Calculated properties

## ZnCd2Te3 (Cmc21)
hybrid DFT (HSE06) results
remark: doubtful: it includes the strain energy of another functional's geometry
E_mix (ref. ZnTe and CdTe, both P63mc): 3.373 meV atom⁻¹

## trigonal Zn₅CdTe₆ (P31m)
LAK results
remark: doubtful: it includes the strain energy of another functional's geometry
E_mix (ref. ZnTe and CdTe, both P63mc): 5.416 meV atom⁻¹